Pt₂GeSi (space group Pmn2₁, #31); PET-OMAD-S (machine-learned potential) (remark: without LO-TO splitting); highest optical phonon frequency at Γ: 392 cm⁻¹